Computed values

DFT-r2SCAN run on Mg3PbSe2Te2 (space group Amm2) finished: effective mass of electrons = 0.65 m0